Simulation summary

| formula | symmetry | system | method | remark | surface formation energy [J/m2] |
|---|---|---|---|---|---|
| (101̄0) SrGa₅ surface | P6/mmm | 11.8 Å thick film | r2SCAN+SOC | doubtful: it includes the strain energy of another functional's geometry | 0.72 |
| (0 1 0) Ga₂AlP₂Sb surface | Cm | 8.0 Å thick film | SCAN | doubtful: it includes the strain energy of another functional's geometry | 0.76 |
| (1 0 0) Th₂Pd₂In surface | P4/mbm | 11.7 Å thick film | HSE03 | doubtful: it includes the strain energy of another functional's geometry | 1.53 |
| (112̄0) AgCu surface | R3̄m | 6.9 Å thick film | vdW-DF-cx | - | 1.58 |
| (1 1 0) Cs₂TaBr₆ surface | Fm3̄m | 15.1 Å thick film | PBEsol | - | 0.10 |
| (112̄0) Co₃Ag₂Cu₂ surface | R3m | 5.2 Å thick film | r2SCAN | - | 1.49 |
| Sc4SiTe3 | I4/mmm | (100) surface, 11.4 Å film | r2SCAN | - | 0.44 |
| Sc3GaN4 | C2/m | (010) surface, 6.2 Å film | PBEsol | - | 2.43 |
| (1 1 0) PdCuAl₂ surface | Fm3̄m | 12.7 Å thick film | r2SCAN | - | 1.23 |
| Sc5Bi4Te | I4/m | (110) surface, 13.2 Å film | r2SCAN+SOC | doubtful: it includes the strain energy of another functional's geometry | 0.79 |
| (1 0 0) Ba₂Y₂Bi₂S surface | I4/mmm | 5.2 Å thick film | HSE12s | doubtful: it includes the strain energy of another functional's geometry | 0.56 |
| CoPt3Ni2 | Cmmm | (010) surface, 5.7 Å film | WC | doubtful: it includes the strain energy of another functional's geometry | 2.71 |
| (1 0 0) Y₅Bi₄Se surface | I4/m | 4.8 Å thick film | r2SCAN | - | 0.80 |
| (1 0 0) CaRuCoAs₂ surface | I4̄m2 | 4.0 Å thick film | PBEsol | - | 1.37 |
| V2WMo2 | R-3m | (0001) surface, 17.7 Å film | LDA | doubtful: it includes the strain energy of another functional's geometry | 3.43 |
| (0 1 0) Tl₂PdClBr₃ surface | Amm2 | 10.1 Å thick film | PET-OMat-S (machine-learned potential) | - | 0.11 |
| (0001) Ta₃W₄Mo₂ surface | P3̄m1 | 16.5 Å thick film | vdW-DF-C09 | - | 3.93 |
| (1 1 1) Y₂FeGa₆ surface | Fm3̄m | 14.8 Å thick film | HSE06 | doubtful: it includes the strain energy of another functional's geometry | 0.93 |
| (0 0 1) Ta₈Pt surface | Fmmm | 20.5 Å thick film | r2SCAN+SOC | - | 2.96 |
| (112̄0) CsPbTlCl₆ surface | P312 | 10.8 Å thick film | r2SCAN | - | 0.12 |
| (1 0 0) NbRhAs₂ surface | Pnma | 8.5 Å thick film | PBEsol | - | 1.84 |
| (1 0 1) CuAl₂Se₄ surface | I4̄2m | 4.8 Å thick film | LDA | doubtful: it includes the strain energy of another functional's geometry | 0.58 |
| Ba4Sr2Ca3 | C2/m | (010) surface, 7.0 Å film | HSE06 | doubtful: it includes the strain energy of another functional's geometry | 0.34 |
| (0 1 0) Pt₆NiZn₂ surface | Fmmm | 11.2 Å thick film | PBEsol | - | 2.06 |
| sodium perrhenate (NaReO₄) | I4₁/a | (0 0 1) surface, 8.7 Å thick film | AM05 | - | 0.17 |
| TiRh4Al5 | P4/mmm | (110) surface, 4.2 Å film | PBEsol | - | 2.11 |
| (101̄0) Y₃PtIn₅ surface | P6̄2m | 6.4 Å thick film | HSEsol | doubtful: it includes the strain energy of another functional's geometry | 1.25 |
| (0 1 0) Sr₃RuC₄ surface | C2/m | 9.4 Å thick film | MS-PBEl | doubtful: it includes the strain energy of another functional's geometry | 1.08 |
| (0 0 1) Ni₅SnAs₂ surface | Immm | 5.6 Å thick film | WC | doubtful: it includes the strain energy of another functional's geometry | 1.52 |
| In3Se4 | C2/m | (110) surface, 11.4 Å film | r2SCAN-L | doubtful: it includes the strain energy of another functional's geometry | 0.22 |
| (1 0 0) MoCoP surface | Pnma | 11.5 Å thick film | r2SCAN | - | 3.09 |
| (112̄0) La₃GeS₂ surface | P3̄m1 | 10.6 Å thick film | SOGGA | doubtful: it includes the strain energy of another functional's geometry | 1.12 |